Simulation summary

Compound  Space group  Case  Method  Remark  Result
Au₂As  Fm3̄m  -  MS1  -  volume 19.6 Å³/atom
SrPbCl4  P4/mmm  on the lattice of BaPbCl4  DFT (LDA)  without LO-TO splitting  highest zone-center phonon frequency 196 cm-1